DFT results

With RPBE//r2SCAN+rVV10, we obtain for the removal of one surface atom as Ta(g) on cubic TaN(100) + 20.8 H/nm² (adsorbed on the bare surface) (0.77 nm² cell) (remark: not checked against measurements; a rebuilt layer, which a real surface needn't reach; an upper bound; its electronic state is in doubt; r2SCAN+rVV10's magnetism here may be an artefact; the slab may be too thin; the starting surface has a lower form) an E_removal (easiest site found, any ligands from the surface) of 9.82 eV.
With r2SCAN+rVV10, we obtain for the removal of one surface atom as Rh(g) on bare Rh(100) following chlorine adsorption, 7.0 × 10¹⁴ cm⁻² Cl added (1.15 nm² cell) (remark: not checked against measurements; an upper bound; its electronic state is in doubt; r2SCAN+rVV10's magnetism here may be an artefact) an E_removal (easiest site found, any ligands from the surface) of 5.78 eV.
With HSE06//r2SCAN+rVV10, we obtain for the removal of one surface atom as AsCl3(g) on bare In0.5Ga0.5As(110) following chlorine adsorption, 12.3 × 10¹⁴ cm⁻² Cl added (1.46 nm² cell) (remark: not checked against measurements; a rebuilt layer, which a real surface needn't reach; an upper bound; the alloy is an ordered stand-in) an E_removal (easiest site found, any ligands from the surface) of 2.18 eV.
Calculations on the removal of one surface atom as Pd(g) on bare Pd(100) following chlorine adsorption, 3.3 × 10¹⁴ cm⁻² Cl added (1.21 nm² cell) with rev-vdW-DF2//r2SCAN+rVV10 (remark: not checked against measurements; an upper bound; its electronic state is in doubt; r2SCAN+rVV10's magnetism here may be an artefact) yield an E_removal (easiest site found, any ligands from the surface) of 4.53 eV.
Calculations on the removal of one surface atom as SiF2(g) on Si(100)-(2×1), with one Br on each dimer atom, after replacing 5.1 Br per nm² by F (1.18 nm² cell) with r2SCAN+rVV10 (remark: not checked against measurements; an upper bound) yield an E_removal (easiest site found, any ligands from the surface) of 4.92 eV.
With rev-vdW-DF2//r2SCAN+rVV10, we obtain for the removal of one surface atom as CH2(g) on diamond(100)-(2×1), with one H on each dimer atom, after adsorbing 4.0 HCl per nm² (1.01 nm² cell) (remark: not checked against measurements; a rebuilt layer, which a real surface needn't reach; an upper bound) an E_removal (easiest site found, any ligands from the surface) of 6.00 eV.
With rev-vdW-DF2//r2SCAN+rVV10, we obtain for the removal of one surface atom as SiO(g) on O/NiSi(010) (coverage 7.1 atoms nm⁻², clean starting surface, Pnma cell with b shortest) (1.13 nm² cell) (remark: not checked against measurements; a rebuilt layer, which a real surface needn't reach; an upper bound; the starting surface has a lower form) an E_removal (easiest site found, any ligands from the surface) of 4.00 eV.
Calculations on the removal of one surface atom as CH4(g) on 4H polytype SiC(11-20), adsorbed H coverage 22.4 nm⁻² on the initially clean surface (1.07 nm² cell) with rev-vdW-DF2//r2SCAN+rVV10 (remark: not checked against measurements; a rebuilt layer, which a real surface needn't reach; an upper bound) yield an E_removal (easiest site found, any ligands from the surface) of 2.93 eV.
Calculations on the removal of one surface atom as Ti(g) on rearranged form of bare C54-TiSi2(001), after adsorbing 15.3 F per nm² (1.57 nm² cell) with RPBE//r2SCAN+rVV10 (remark: not checked against measurements; a rebuilt layer, which a real surface needn't reach; an upper bound) yield an E_removal (easiest site found, any ligands from the surface) of 7.02 eV.
With RPBE//r2SCAN+rVV10, we obtain for the removal of one surface atom as GeO(g) on H-terminated Ge(110) (one H per top Ge) with 17.7 O per nm² adsorbed (1.36 nm² cell) (remark: not checked against measurements; a rebuilt layer, which a real surface needn't reach; an upper bound) an E_removal (easiest site found, any ligands from the surface) of 2.04 eV.
With RPBE//r2SCAN+rVV10, we obtain for the removal of one surface atom as LaCl3(g) on hexagonal La2O3(0001), originally bare, after O-to-Cl substitution of 1.7 O per nm² at 2 Cl per replaced O (1.20 nm² cell) (remark: not checked against measurements; an upper bound) an E_removal (easiest site found, any ligands from the surface) of 4.24 eV.
With RPBE//r2SCAN+rVV10, we obtain for the removal of one surface atom as AlI(g) on bare Al(100) following iodine adsorption, 3.1 × 10¹⁴ cm⁻² I added (1.27 nm² cell) (remark: not checked against measurements; a rebuilt layer, which a real surface needn't reach; an upper bound) an E_removal (easiest site found, any ligands from the surface) of 1.56 eV.